Computed values

Task: estimate the PBE0@PBE result for high quartz (SiO<sub>2</sub>) (+1% (0001) biaxial strain).
Answer: calculated band gap 8.2 eV
As measured, unstrained SiO2 (hexagonal, P3121) has a band gap of 8.9 eV (direct).

Task: estimate the r2SCAN result for trigonal WReSe<sub>3</sub>Te (P3m1).
Answer: calculated band gap 0.0 eV

Task: estimate the PBEsol result for KCeHf2O6 (Amm2) (at 15 GPa).
Answer: calculated band gap 0.0 eV

Task: estimate the PBEsol result for monoclinic BAlSbAs (Cm).
Answer: calculated band gap 0.0 eV

Q: What does HSE06@PBE give for rhombohedral Tl<sub>3</sub>AsSe<sub>3</sub> (R3m)?
A: The calculated band gap is 1.2 eV.
When it is measured, the band gap is 1.3 eV.

Q: What does GFN1-xTB (tight binding) give for monoclinic NbW<sub>3</sub>S<sub>4</sub>Se<sub>4</sub> (Pm)?
A: The calculated band gap is 0.0 eV.

Task: estimate the HSE06 result for cubic HfS<sub>2</sub> (Pa-3).
Answer: calculated band gap 1.2 eV
When HfS2 (P-3m1) is measured, the band gap is 1.9 eV.

Q: What does PBEsol give for orthorhombic PtPd<sub>3</sub>Ni<sub>2</sub>Si<sub>3</sub> (Amm2) (+1% uniaxial deformation along [001])?
A: The calculated band gap is 0.0 eV.